rhombohedral S3 Sn1 Sr1 [R-3], Sb_Sn, site fraction 1/6; r²SCAN+D3(BJ); total spin moment per cell 1 Bohr magnetons; largest on-site spin moment 0.160 Bohr magnetons
monoclinic Mg4 Ni1 Pt1 S8 [C2/m]; MS2 (remark: doubtful: it includes the strain energy of another functional's geometry); excess enthalpy over a mechanical mixture of Imma Mg2NiS4 and Imma Mg2PtS4 0.453 meV atom⁻¹
hexagonal Si1 Sr1 Zn1 [P63/mmc]; HSE06 hybrid DFT; average DOS within approximately ±0.2 eV of the Fermi level 0.118 states/eV per atom
SrAu2AgZn2 [P-3m1], (10-10) surface, 15.4 Å film; HSE12s; vacuum work function 3.97 eV